crystal, space group, system, theory, remark, result, lab value
SrAgTaS4, P21/m, "(001) surface, 7.7 Å film", WC, -, E_vac − E_VBM 5.60 eV, -
ZnCo4Hf5 (110) surface, #123, 8.9 Å slab, hybrid DFT (HSE06), doubtful, work function Φ 4.13 eV, -
SnAu5, #12, -, DFT (PBEsol), doubtful, refractive index n (λ = 589 nm) 1.567, -
ZnCdMgSe3, #44, -, DFT (r2SCAN), -, CBM effective mass 0.15 mₑ, -
GaPd5Pt6 (001) surface, #71, 5.8 Å slab, DFT (r2SCAN), -, work function Φ 5.29 eV, -
Bi2SeO6 (110) surface, #68, 10.7 Å slab, r²SCAN+D3(BJ)-ATM, -, conduction band minimum below the vacuum level 3.62 eV, -
NaBH3 (010) surface, #2, 12.7 Å slab, DFT (r2SCAN), -, conduction band minimum below the vacuum level 0.39 eV, -
tetragonal IrV (101) surface, -, 17.4 Å slab, MS-PBEl, -, density of states within about 0.2 eV of the Fermi energy 0.679 states/eV per atom, -
Sc2Ir3Zn, P-3m1, "(11-20) surface, 13.3 Å film", DFT (r2SCAN), -, avg. NN distance rNN 2.644 angstrom; vertical distance between the film's topmost and bottommost nuclei 11.29 angstrom; separation of the closest pair of atoms 2.539 angstrom, -
ScTaFe4, F-43m, "neutral Ta vacancy, 24-atom cell, from the pure elements", DFT (PBEsol), -, formation energy 2.97 eV, -
MgPd2Cu, P4/mmm, -, r²SCAN+SOC, -, density of states within about 0.4 eV of the Fermi energy 0.249 states/eV per atom, -
TiNb3Co8, P3m1, "Zr substituting for Nb (next to 12 Co and 4 Nb), 1 in 9", r²SCAN+rVV10, doubtful, density of states within about 0.4 eV of the Fermi energy 1.228 states/eV per atom; spin polarization near EF -19.78 %; total spin magnetic moment of the cell 34.56 μB; max. atomic spin moment ms 1.742 μB, -
ZnPt2CaSi, #129, "neutral Ca vacancy, 30-atom simulation cell", hybrid DFT (HSE06), -, density of states within about 0.4 eV of the Fermi energy 0.365 states/eV per atom, -
ZnHg2Cd2Se5, #8, -, hybrid DFT (HSE06), -, average bond length from Se to its 4 closest atoms 2.630 angstrom, -
Co2Fe7 (10-10) surface, #164, 3.4 Å slab, DFT (r2SCAN), -, density of states within about 0.2 eV of the Fermi energy 0.654 states/eV per atom; spin polarization near EF -66.14 %; max. atomic spin moment ms 3.101 μB, -
keatite (silicon dioxide), #96, -, vdW-DF-C09, -, calculated largest gap near EF 5.751 eV; calculated electronic gap between occupied and empty levels 5.751 eV, SiO2 (phase not stated): band gap = 9.0 eV (300 K)
GaAuTe3 (010) surface, #2, 6.4 Å slab, hybrid DFT (HSE06), doubtful: it includes the strain energy of another functional's geometry, surface formation energy 0.09 J/m², -
Cu5Rh (101) surface, #123, 10.0 Å slab, DFT (r2SCAN), -, avg. NN distance rNN 2.483 angstrom; vertical distance between the film's topmost and bottommost nuclei 8.923 angstrom; separation of the closest pair of atoms 2.442 angstrom, -
Fe5Hf, #216, -, DFT (r2SCAN), -, elastic tensor component C44 103.3 GPa; max. atomic spin moment ms 3.037 μB; VRH Poisson's ratio 0.262; longitudinal sound velocity vl (polycrystalline) 5.540 km s⁻¹; shear sound speed (polycrystalline) 3.146 km s⁻¹; Debye temperature (elastic) 439.2 K, -
CaLaPt4In2, P-6m2, "Ag substituting for Pt (next to 3 Ca, 3 In, 1 La and 4 Pt), 1 in 16", rev-vdW-DF2, -, density of states within about 0.4 eV of the Fermi energy 0.452 states/eV per atom, -
Rh3HfGe2 (10-10) surface, #194, 7.3 Å slab, DFT (r2SCAN), -, density of states within about 0.2 eV of the Fermi energy 0.553 states/eV per atom, -
LiZrRhPb, F-43m, "(110) surface, 13.7 Å film", HISS+SOC, -, calculated bandgap 0.29 eV, -
MgMn2Pd5, C2/m, "Cd substituting for Pd (next to 2 Mg, 4 Mn and 6 Pd), 1 in 20", DFT (r2SCAN), -, a-axis lattice constant 5.723 angstrom; b 5.723 angstrom; unit cell dimension c 7.953 angstrom; average nearest-neighbor distance at the 12-coordinate dopant site 2.829 angstrom; relative change in mean atomic volume 1.048 %, -
PdTe, R3m, "neutral Pd interstitial, 30-atom cell", hybrid DFT (HSE06), -, density of states within about 0.4 eV of the Fermi energy 0.363 states/eV per atom, -
Al3Cu2PtZr3 (10-10) surface, #189, 17.0 Å slab, DFT (r2SCAN), -, density of states within about 0.2 eV of the Fermi energy 0.567 states/eV per atom, -
Sn5Ge5Si2, #156, "C atom occupying a Ge lattice site (site 1 of 5), substitution level 1/15", DFT (r2SCAN), -, ΔE_sub 2.04 eV, -
Pb5SnS5Te, Cm, "neutral Pb vacancy (site 1 of 5), 36-atom cell, from the pure elements", hybrid DFT (HSE06), doubtful: it includes the strain energy of another functional's geometry, formation energy 1.65 eV, -
BiZnCu (110) surface, #216, 6.6 Å slab, hybrid DFT (HSE06), doubtful: it includes the strain energy of another functional's geometry, surface formation energy 0.51 J/m², -
Zn2Au3Ti, #123, "Li atom occupying a Zn lattice site, substitution level 1/8", DFT (LDA), doubtful: it includes the strain energy of another functional's geometry, ΔE_sub -0.68 eV, -
GaPt2Mg4Ge (11-20) surface, #187, 6.5 Å slab, DFT (r2SCAN), -, avg. NN distance rNN 2.619 angstrom; vertical distance between the film's topmost and bottommost nuclei 4.766 angstrom; separation of the closest pair of atoms 2.401 angstrom, -
InMgCa (100) surface, #129, 13.4 Å slab, rVV10, doubtful, density of states within about 0.2 eV of the Fermi energy 0.544 states/eV per atom, -
Cu7Ge, #225, "Bi atom occupying a Ge lattice site, substitution level 1/4", BLYP, doubtful, density of states within about 0.4 eV of the Fermi energy 0.314 states/eV per atom, -